{"formula": "extra gallium atom in CH₂-bridged organosilicate glass (SiCOH) with a CH₂ bridge fraction of 0.25", "case": "charge 0, mean over cells' lowest sites", "xc": "r2SCAN", "remark": "this method missed its lab check; the glass is a bond-switching model", "distance from Ga to its nearest atom [Å]": 2.77}
{"formula": "polar dissociation of an isolated NH₂Cl molecule to NHCl⁺ and H⁻ by electron impact", "xc": "ωB97M-V//ωB97X-D3(BJ)", "remark": "not checked against measurements; a ground state's spin is unsure", "thermochemical threshold energy at 0 K [eV]": 13.56}
{"formula": "a-SiO₂ with a surface OH coverage of 4.1 per nm²", "case": "reaction O-H* + CCTBA → O-Co2(CO)6(C6H10·H)* (CCTBA = dicobalt hexacarbonyl tert-butylacetylene), 1.45 nm² cell, gas at 10 Pa", "xc": "transition-state theory on ωB97M-V//r²SCAN+rVV10", "remark": "r2SCAN+rVV10 missed its lab check on sticking probabilities; its electronic state is in doubt; one patch of a glass that a learned potential made; the adsorbed and transition states count from slightly different forms of the surface; the reference surface relaxed to a lower form; the slab has a lower form; with estimated vibrations", "log10 of the rate constant of the reaction from the adsorbed state in s⁻¹ (250 °C)": 0.7}
{"formula": "pristine p(2×2)-reconstructed Si(100) with buckled dimers", "case": "C atom (bonded to 3 F and C) of intact adsorbed CF3COOH, coverage 0.85 per nm²", "xc": "HSE06 ΔSCF on r²SCAN+rVV10 geometries", "remark": "at best metastable, as a reacted form is lower; less sure, as electrons probably drifted into a level that the hole pulls down", "core-level C 1s binding energy (from the vacuum level of the adsorbate-free surface, calibrated to one measured line) [eV]": 296.96}
{"formula": "oxygen vacancy near the a-HfO₂/a-InGaZnO₄ interface", "case": "1.9 Å into the amorphous HfO2 from interface 1, total charge +2, reaction: H in the O vacancy + H on a nearby anion → the vacancy + H2", "xc": "HISS", "remark": "one path at one site in one model; the reactants have a lower arrangement; not checked against measurements", "forward barrier [eV]": 0.62, "reaction energy (final less initial state) [eV]": 0.10}
{"formula": "HfZrO₄ (HZO)", "sg": "No. 7", "case": "vacancy on the zirconium sublattice, net spin 1 μB at charge -1 and 0 μB at charge -2", "xc": "HSE06", "remark": "such values missed their lab check", "relaxation energy (charge -1, from the geometry of charge -2) [eV]": 1.47, "Huang Rhys factor (charge -1, from the geometry of charge -2)": 36, "effective phonon energy (charge -1, along the -1/-2 configuration coordinate) [meV]": 37, "relaxation energy (charge -2, from the geometry of charge -1) [eV]": 1.60, "Huang Rhys factor (charge -2, from the geometry of charge -1)": 37, "effective phonon energy (charge -2, along the -1/-2 configuration coordinate) [meV]": 39}
{"formula": "adsorbate-free W(110) against model SiOCH (methylated a-SiO₂, 2.8 Si-bound CH₃ and 1.4 OH per square nanometre)", "case": "initial uptake of bis(ethylcyclopentadienyl)ruthenium after the inhibitor acetic acid (100 Pa; a layer with a one-molecule gap in each cell wherever it stays, which leaves SiOCH with none), precursor at 10 Pa", "xc": "transition-state theory on r²SCAN+rVV10 (no better than guessing on published processes)", "remark": "this method missed its lab check on sticking probabilities; first steps on ideal surfaces, not a film's selectivity; one patch of a glass that a learned potential made; the limits are for a further step that takes 1 s or no time; the slab may have a lower form; this approach missed its lab check on selectivity; uptake on SiOCH may be too high; uptake on W(110) is rough", "lower limit of log10 of the uptake rate on W(110) over that on SiOCH (150 °C)": 1.2, "upper limit of log10 of the uptake rate on W(110) over that on SiOCH (150 °C)": 5.1}
{"formula": "AlN(0001) with its top Al layer fully capped by NH₂ and NH₃ in a 3:1 ratio", "case": "Al atom (bonded to 3 Cl, and to 3 N of the surface) of intact adsorbed AlCl3, coverage 1.00 per nm²", "xc": "r²SCAN+rVV10", "remark": "the slab has an unscreened polarization field", "shortest bond length Al-Cl [Å]": 2.31, "longest bond length Al-Cl [Å]": 2.32, "bond length Al-N (to the surface) [Å]": 2.05, "height above the adsorbate-free surface's top heavy atom [Å]": 1.2}
{"formula": "an interstitial O2 molecule in amorphous InGaZnO4 of low density (5.24 g/cm³)", "case": "at a site beside a void where it rests at charge 0 as a triplet O2 molecule, with O bonded to no metal, and O bonded to no metal", "xc": "r2SCAN", "remark": "a learned potential made the glass; not checked against measurements, and a related check on crystals missed; one site in one model", "transition level below conduction band (0/-2) [eV]": 0.21, "transition level below conduction band (0/-1) [eV]": 0.22, "transition level below conduction band (-1/-2) [eV]": 0.20}
{"formula": "tungstenite (tungsten disulfide)", "sg": "No. 194", "case": "tantalum-for-tungsten substitution, with the pure elements as reservoirs", "xc": "rev-vdW-DF2 with HSE06 band edges", "remark": "not checked against measurements", "formation energy with Fermi level in mid gap [eV]": -1.30, "most stable charge with Fermi level in mid gap [e]": -1}
{"formula": "removal of one neutral hydrogen atom from gaseous YH₂⁻ to leave YH⁻", "xc": "ωB97M-V//ωB97X-D3(BJ)", "remark": "not checked against measurements", "dissociation energy at 0 K [eV]": 3.20}
{"formula": "Al(dmap)Cl adsorbed on Al-terminated θ-CuAl2(001)", "case": "dmap: 1-dimethylamino-2-propoxide", "xc": "rev-vdW-DF2", "net Bader charge on the adsorbate [e]": -0.62, "work function change on adsorption (one adsorbate per 1.46 nm²) [eV]": -0.94, "highest harmonic wavenumber of the adsorbate [cm-1]": 3057}
{"formula": "Cl on O's site in amorphous Ga-Zn oxide (Ga:Zn = 1:5)", "xc": "HISS", "remark": "a learned potential made the glass; not checked against measurements; some of its traps are shallow in r2SCAN, and may ionise in a larger cell", "standard deviation over sites of the transition level (+1/-1) [eV]": 0.47}
{"formula": "gas-phase fragmentation of TiCl₃(NC₄H₈)⁺ to Cl⁺ and neutral TiCl₂(NC₄H₈)", "case": "ligand: pyrrolidino", "xc": "ωB97M-V//ωB97X-D3(BJ)", "remark": "not checked against measurements; the ion is at best metastable", "dissociation energy at 0 K [eV]": 8.52}
{"formula": "amorphous phase of In-Ga-Zn-O with 10:1:1 cation stoichiometry", "case": "O atom (bonded to 4 In; 3.06 Å from the defect) at interstitial H (charge -1; as H on metal; nearest metals In at 1.8 Å, In at 1.8 Å, In at 3.2 Å, In at 3.3 Å and In at 3.5 Å)", "xc": "r2SCAN", "remark": "such values missed their lab check; a learned potential made the glass; usually not the lowest form at this charge; includes a lasting rearrangement of the glass", "quadrupole coupling C_Q of ¹⁷O [MHz]": -2.84, "field-gradient asymmetry η": 0.52}
{"formula": "bilayer of α-In2Se3 (fourfold side up) on α-In2Se3 (fourfold side down) midway between AbBcA BaCcB and AbBcA CbAaC stacking", "case": "at -1% biaxial strain, sites lettered from the bottom, anions in capitals", "xc": "optB86b-vdW", "remark": "not checked against measurements; a layer's own planes slip at some shifts, so it may keep its form only by symmetry; sensitive to the choice of valence shells", "energy relative to AbBcA BaCcB stacking [meV per unit cell]": 22.32, "interlayer spacing between the facing atomic planes [Å]": 3.090}
{"formula": "bare Mo(110)", "case": "bis(diethylamino)silane adsorbed on a full inhibitor layer of (dimethylamino)trimethylsilane (bound by SiMe3(NMe2) → SiC5H14N* + ½ H2; 2.0 per nm²), 1.54 nm² cell", "xc": "rev-vdW-DF2//r²SCAN+rVV10", "remark": "not checked against measurements", "molecular adsorption energy (negative if bound) [eV]": -0.52}
{"formula": "the gas-phase dissociative electron attachment e⁻ + SMe → CH3⁻ + S", "case": "parent molecule: methanethiyl radical", "xc": "r²SCAN-D4//ωB97X-D3(BJ)", "remark": "not checked against measurements", "thermochemical threshold energy at 0 K [eV]": 3.18}
{"formula": "H–Sr pair (neutral atoms, isolated)", "case": "lowest electronic state found, head-on collision, by centre-of-mass energy", "xc": "scalar-relativistic LDA", "remark": "not checked against measurements", "distance of closest approach (at 1 eV) [Å]": 1.405, "distance of closest approach (at 3 eV) [Å]": 1.273, "distance of closest approach (at 10 eV) [Å]": 1.029, "distance of closest approach (at 30 eV) [Å]": 0.768, "distance of closest approach (at 100 eV) [Å]": 0.515, "distance of closest approach (at 300 eV) [Å]": 0.3201}
{"formula": "polar Pca2₁ phase of HfO₂ with 6.25 cat.% Ce", "case": "clamped to the polar phase's (001) plane at -2% biaxial strain, in its own lowest orientation, one quasi-random Hf30Ce2O64 cell", "xc": "r²SCAN+rVV10", "remark": "not checked against measurements", "energy relative to the polar Pca21 film [meV per formula unit]": -24.4}
{"formula": "(CH3)2NNH2 adsorbed on Mo/N-terminated β-Mo2N(001)", "xc": "r²SCAN+rVV10//rev-vdW-DF2", "remark": "the same calculation in rev-vdW-DF2 missed its lab check on binding energies", "harmonic free energy of adsorption at 10 Pa (200 °C) [eV]": -0.62, "harmonic free energy of adsorption at 10 Pa (300 °C) [eV]": -0.35, "harmonic free energy of adsorption at 10 Pa (400 °C) [eV]": -0.07}
{"formula": "La,Y-codoped m-Hf₀.₅Zr₀.₅O₂ (P21/c), 6.25% La and 6.25% Y per cation site, compensating V_O on 3.12% of O sites", "case": "stress-free, one quasi-random Hf14Zr14La2Y2O62 cell", "xc": "HSE06 on r²SCAN+rVV10 geometries", "remark": "not checked against measurements", "energy relative to the polar Pca21 phase [meV per formula unit]": -26.4}
{"formula": "RuAl", "sg": "Pm-3m", "case": "step along [010] on the Al-ended (100) surface, unreconstructed, one layer high, from the vicinal (301) surface with terraces 8.9 Å wide, lowest-energy edge termination in PBEsol at midway chemical potentials, whose least coordinated atom is Al with 6 neighbours, with 0.5 more Al atoms per period than the crystal and its terraces would have, mean over the Ru atoms with 13 neighbours within 3.09 Å", "xc": "PBEsol", "outward displacement from the bulk site (normal to the vicinal surface) [Å]": 0.04, "mean change in its bond lengths from the bulk [%]": -0.5, "centre of its occupied d states (relative to the Fermi level) [eV]": -2.34}
{"formula": "CH₂C(C)CCHCHC(C)CCHO on Ru(0001)", "xc": "rev-vdW-DF2", "remark": "this method missed its lab check", "formation energy (against CH4(g), H2O(g) and H2(g)) [eV]": 10.61}
{"formula": "beta-Si3N4", "sg": "P63/m", "case": "P on Si's site next to P on Si's site, charge -1, spin 1/2, about C1 symmetry, nucleus: P with 4 N at 1.54 to 1.70 Å, part of the defect, 4.57 Å from the atom with the most spin", "xc": "r²SCAN on HSE06 geometries", "remark": "this charge is never the stable one; the isotropic part lacks core polarization", "isotropic ³¹P hyperfine coupling a [MHz]": -0.21, "axial ³¹P hyperfine coupling b (A∥ = a + 2b) [MHz]": 0.27}
{"formula": "LiNbO₃ (lithium niobate)", "sg": "No. 161", "case": "LiNbO3-type structure, in tension along [10-11], other stresses relaxed", "xc": "PBEsol", "remark": "the structure may change to another form before the highest stress; past the first instability in r2SCAN", "true tensile stress (at 10% tensile strain) [GPa]": 9.76, "true tensile stress (at 12.5% tensile strain) [GPa]": 9.81, "true tensile stress (at 15% tensile strain) [GPa]": 10.6, "true tensile stress (at 17.5% tensile strain) [GPa]": 11.4, "true tensile stress (at 17.8% tensile strain) [GPa]": 11.5, "true tensile stress (at 18.1% tensile strain) [GPa]": 11.6}
{"formula": "gaseous Ru(iPrCp)2", "xc": "PBE0-D3(BJ)", "shortest Ru-C distance (centre to ligand) [Å]": 2.168, "longest Ru-C distance (centre to ligand) [Å]": 2.174, "intrinsic atomic orbital charge on the central Ru [e]": 0.58, "Bader charge on the central Ru [e]": 0.61}
{"formula": "hydroxylated wurtzite ZnO(0001) with 5.6 bridging OH per nm², after adsorbing 7.4 HF per nm²", "case": "reaction HF(g) → HF(surface, split or whole), 1.08 nm² cell", "xc": "rev-vdW-DF2//r²SCAN+rVV10", "remark": "not checked against measurements; a rebuilt layer, which a real surface needn't reach; the polar slab has an unscreened field", "mean reaction energy (from zero up to this coverage) [eV]": -1.27, "mean reaction energy (from 5.6 per nm² up to this coverage) [eV]": -0.60}
{"formula": "amorphous Al₂O₃ with 7.2 F atoms/nm²", "case": "surface Al atom (bonded to 2 F and 2 O, and to Cl of the adsorbate; 0.1 Å below the adsorbate-free surface's top heavy atom) beside intact adsorbed BCl3, coverage 0.90 per nm²", "xc": "r²SCAN ΔSCF on r²SCAN+rVV10 geometries", "remark": "its lab check passed, but had no case like this; one small patch, and a learned potential made the glass; the surface is metastable, as it has a lower form; partly dissociated, with a bond stretched by over 18%; at best metastable, as a reacted form is lower; a bond of the surface opens", "core-level Al 2p3/2 binding-energy shift (relative to the substrate's own line) [eV]": 0.14, "initial-state part of the Al 2p3/2 shift (relative to the substrate's own line) [eV]": -0.33, "final-state (screening) part of the Al 2p3/2 shift (relative to the substrate's own line) [eV]": 0.47}
{"formula": "metal-ferroelectric-metal stack of (001)-oriented P4mm BaTiO₃ and Pt(001) electrodes at zero bias", "case": "25 cation planes thick, ending in TiO2, fcc Pt strained to fit the film, abrupt single-domain model, planes counted from the interface that the polarization points away from", "xc": "r²SCAN+rVV10", "remark": "not checked against measurements", "mean cation Bader charge in cation plane 25 [e]": 2.12}
{"formula": "gas-phase dissociative ionization e⁻ + SnMeCl3 → SnMeCl2 + Cl⁺ + 2 e⁻", "xc": "PBE0-D3(BJ)//ωB97X-D3(BJ)", "remark": "not checked against measurements", "thermochemical threshold energy at 0 K [eV]": 16.69}
{"formula": "the transition state of the gas-phase reaction Si(CH3)3(NHSi(CH3)3) + C6H5OH → Si(CH3)3(OC6H5) + Si(CH3)3(NH2)", "case": "singlet path; second reactant: a molecular model of a phenolic hydroxyl; surface modeled: an oxidised carbon mask, or a resist", "xc": "ωB97X-D3(BJ)", "magnitude of the imaginary frequency [cm-1]": 126, "total Hirshfeld charge on the first reactant's atoms [e]": 0.32}